Calculated properties

r2SCAN gives tetragonal Rh₄TiAl₅ (P4/mmm) (in the unit cell of Rh₄CuAl₅) a resistivity ρ at 300 K of 14.9 μΩ-cm. PBEsol predicts that orthorhombic TiRhPdCu (Pmmm) has a resistivity ρ at 300 K of 14.1 μΩ-cm.